DFT results

At the DFT (LDA) level, InAuNi2Sb (P3m1) shows a calculated band gap of 0.0 eV.
At the DFT-HSE06 level, MoZrTi2S8 (C2/m) shows a calculated band gap of 0.0 eV.
At the DFT-HSE06 level, HgCd4S4Se (R3m) shows a calculated band gap of 1.3 eV.
Experiment gives CuAl2 (CuAl2 type, I4/mcm) a band gap of 0 eV (a metal, no gap). At the DFT-HSE06 level, CuAl2 (P2_1/m) shows a calculated band gap of 0.0 eV.